tetragonal Mn-Pt-Cu compound MnPtCu2(100) (#139), 5.5 Å thin film / HSE06 / workfunction: 4.36 eV
hexagonal titanium silicide Ti2Si(10-10) (#194), 3.8 Å thin film / r2SCAN / surface energy per unit area: 2.33 J/m²
trigonal ordered In0.625Ga0.375Te0.125Se0.875 (#156), neutral selenium vacancy (site 7 of 7), 48 atoms per supercell, pure elements as reference / r2SCAN+D4 (remark: doubtful: it includes the strain energy of another functional's geometry) / formation energy E_f: 3.59 eV
cubic Sc-Ag-Cu-In compound ScAgCuIn(110) (#216), 13.8 Å thin film / PBEsol / density of states within about 0.2 eV of the Fermi energy: 0.531 states/eV per atom
tetragonal Mn-Ni-Sn compound MnNiSn4 (#97) / r2SCAN / density of states within about 0.4 eV of the Fermi energy: 0.516 states/eV per atom / spin polarisation near the Fermi level: -15.33 % / max. atomic spin moment m_s: 3.432 μB / ΔE_mix vs. I4/mcm NiSn2 and I4/mcm MnSn2: 2.867 meV/atom
orthorhombic Cs2AgAuCl4F2 (#69) / r2SCAN (remark: doubtful: two programs disagree under PBEsol) / direction-averaged hole mass m_h (harmonic mean): 0.561 m_e
monoclinic yttrium gallium oxide YGaO3 (#15), chlorine replacing oxygen (site 1 of 3), 1 out of 24 / PBEsol / computed maximum bandgap in the neighbourhood of the Fermi energy: 2.084 eV / computed occupied-unoccupied gap: 0.088 eV
tetragonal TaGeSb (#129) / PBEsol / bulk modulus B_0: 141 GPa
Ca2HfTaN4 (P2/m), neutral Hf vacancy, 32-atom cell / PBEsol / density of states within about 0.4 eV of the Fermi energy: 0.038 states/eV per atom
La3Al4Ge2 (C2/m), (010) surface, 6.5 Å film / HISS+SOC / computed energy gap: 0.00 eV
orthorhombic PrNiON (#47) / vdW-DF2 / net magnetization: 0.38 μB/atom
trigonal cesium scandium molybdenum oxide CsScMo2O8 (#164), tungsten replacing molybdenum, 1 out of 6 / DD-RSH-CAM / computed maximum bandgap in the neighbourhood of the Fermi energy: 7.540 eV / computed occupied-unoccupied gap: 7.540 eV